We ran r2SCAN meta-GGA on Cs2Rb4Be2O5 (C2/m) and found that its mean Bader basin volume V_Bader of Cs is 34.1 Å3, its mean Bader basin volume V_Bader of Rb is 24.1 Å3, its mean Bader basin volume V_Bader of Be is 1.8 Å3 and its mean Bader basin volume V_Bader of O is 19.1 Å3.
When chromium(V) fluoride (CrF5) (P2_1, No. 4) is calculated with r2SCAN+U+rVV10, the mean Bader basin volume V_Bader of Cr is 5.9 Å3 and the mean Bader basin volume V_Bader of F is 13.8 Å3.
When BaHf2O5 (C2/m) is calculated with r2SCAN meta-GGA, the mean Bader basin volume V_Bader of Ba is 24.2 Å3, the mean Bader basin volume V_Bader of Hf is 10.2 Å3 and the mean Bader basin volume V_Bader of O is 14.9 Å3.
We ran r2SCAN meta-GGA on Y6SbS4 (Cmcm) and found that its mean Bader basin volume V_Bader of Y is 17.3 Å3, its mean Bader basin volume V_Bader of Sb is 42.5 Å3 and its mean Bader basin volume V_Bader of S is 27.1 Å3.
When Na3LuI6 (C2, No. 5) is calculated with r2SCAN+rVV10, the mean Bader basin volume V_Bader of Na is 10.0 Å3, the mean Bader basin volume V_Bader of Lu is 15.3 Å3 and the mean Bader basin volume V_Bader of I is 53.2 Å3.
We ran r2SCAN meta-GGA on SrPd2Ag10 (Fmmm, No. 69) and found that its mean Bader basin volume V_Bader of Sr is 19.0 Å3, its mean Bader basin volume V_Bader of Pd is 18.2 Å3 and its mean Bader basin volume V_Bader of Ag is 18.9 Å3.
When LaCu4Ag8 (I4/mmm, No. 139) is calculated with r2SCAN meta-GGA, the mean Bader basin volume V_Bader of La is 21.5 Å3, the mean Bader basin volume V_Bader of Cu is 13.4 Å3 and the mean Bader basin volume V_Bader of Ag is 18.2 Å3.
We ran r2SCAN meta-GGA on Si64Se (P-43m, No. 215) and found that its mean Bader basin volume V_Bader of Si is 20.2 Å3 and its mean Bader basin volume V_Bader of Se is 19.8 Å3.
When La2Ir4ZnGe3 (P-4m2, No. 115) is calculated with r2SCAN meta-GGA, the mean Bader basin volume V_Bader of La is 20.1 Å3, the mean Bader basin volume V_Bader of Ir is 22.3 Å3, the mean Bader basin volume V_Bader of Zn is 12.6 Å3 and the mean Bader basin volume V_Bader of Ge is 14.8 Å3.
We ran r2SCAN+rVV10 on C10H22Cl4Cu2N2 (P2_1/c, No. 14) and found that its mean Bader basin volume V_Bader of N is 10.1 Å3, its mean Bader basin volume V_Bader of H is 5.9 Å3, its mean Bader basin volume V_Bader of Cu is 15.4 Å3, its mean Bader basin volume V_Bader of C is 7.7 Å3 and its mean Bader basin volume V_Bader of Cl is 30.2 Å3.
When PbRu(PO4)2 (C2/m, No. 12) is calculated with r2SCAN meta-GGA, the mean Bader basin volume V_Bader of Pb is 21.9 Å3, the mean Bader basin volume V_Bader of Ru is 10.5 Å3, the mean Bader basin volume V_Bader of P is 2.9 Å3 and the mean Bader basin volume V_Bader of O is 14.6 Å3.
We ran r2SCAN meta-GGA on Sc6NiBi2 (P-62m, No. 189) and found that its mean Bader basin volume V_Bader of Sc is 14.6 Å3, its mean Bader basin volume V_Bader of Ni is 35.3 Å3 and its mean Bader basin volume V_Bader of Bi is 41.6 Å3.
When Ni2Ru3Ir6 (P-1) is calculated with r2SCAN meta-GGA, the mean Bader basin volume V_Bader of Ni is 10.2 Å3, the mean Bader basin volume V_Bader of Ru is 12.8 Å3 and the mean Bader basin volume V_Bader of Ir is 14.8 Å3.
When CsNaPuCl6 (P-31c, No. 163) is calculated with r2SCAN+U, the mean Bader basin volume V_Bader of Cs is 39.9 Å3, the mean Bader basin volume V_Bader of Na is 9.3 Å3, the mean Bader basin volume V_Bader of Pu is 18.1 Å3 and the mean Bader basin volume V_Bader of Cl is 36.4 Å3.
When BaBi2O6 (P-31m, No. 162) is calculated with r2SCAN meta-GGA, the mean Bader basin volume V_Bader of Ba is 26.6 Å3, the mean Bader basin volume V_Bader of Bi is 12.9 Å3 and the mean Bader basin volume V_Bader of O is 17.4 Å3.
When Pb2CdCl6 (Pnnm, No. 58) is calculated with r2SCAN+rVV10, the mean Bader basin volume V_Bader of Pb is 24.4 Å3, the mean Bader basin volume V_Bader of Cd is 15.9 Å3 and the mean Bader basin volume V_Bader of Cl is 33.3 Å3.
We ran r2SCAN+rVV10 on AgTeS2O8 (C2/m, No. 12) and found that its mean Bader basin volume V_Bader of Ag is 18.8 Å3, its mean Bader basin volume V_Bader of Te is 20.3 Å3, its mean Bader basin volume V_Bader of S is 3.8 Å3 and its mean Bader basin volume V_Bader of O is 14.7 Å3.
We ran r2SCAN+U on Y2Cr2O7 (C2/m, No. 12) and found that its mean Bader basin volume V_Bader of Y is 13.1 Å3, its mean Bader basin volume V_Bader of Cr is 8.0 Å3 and its mean Bader basin volume V_Bader of O is 16.3 Å3.
When ordered Sr0.5Ca0.5Sn2 (F-43m, No. 216) is calculated with r2SCAN meta-GGA, the mean Bader basin volume V_Bader of Sr is 22.0 Å3, the mean Bader basin volume V_Bader of Ca is 17.7 Å3 and the mean Bader basin volume V_Bader of Sn is 34.4 Å3.
When FePd6Te (P4/mmm, No. 123) is calculated with r2SCAN meta-GGA, the mean Bader basin volume V_Bader of Fe is 10.9 Å3, the mean Bader basin volume V_Bader of Pd is 15.7 Å3 and the mean Bader basin volume V_Bader of Te is 19.1 Å3.
When C11H6AgNO4 (P-1, No. 2) is calculated with r2SCAN+rVV10, the mean Bader basin volume V_Bader of Ag is 19.1 Å3, the mean Bader basin volume V_Bader of C is 8.5 Å3, the mean Bader basin volume V_Bader of O is 16.0 Å3, the mean Bader basin volume V_Bader of N is 13.2 Å3 and the mean Bader basin volume V_Bader of H is 5.4 Å3.
When Sr2MgAu7 (P-4m2, No. 115) is calculated with r2SCAN meta-GGA, the mean Bader basin volume V_Bader of Sr is 18.6 Å3, the mean Bader basin volume V_Bader of Mg is 6.7 Å3 and the mean Bader basin volume V_Bader of Au is 25.9 Å3.
When ZnNi2TeO6 (Pnnm, No. 58) is calculated with r2SCAN+U, the mean Bader basin volume V_Bader of Zn is 10.6 Å3, the mean Bader basin volume V_Bader of Ni is 8.9 Å3, the mean Bader basin volume V_Bader of Te is 8.6 Å3 and the mean Bader basin volume V_Bader of O is 12.0 Å3.
When U(PO4)(OH) (Cmce, No. 64) is calculated with r2SCAN+U, the mean Bader basin volume V_Bader of U is 16.1 Å3, the mean Bader basin volume V_Bader of H is 2.5 Å3, the mean Bader basin volume V_Bader of P is 2.8 Å3 and the mean Bader basin volume V_Bader of O is 15.5 Å3.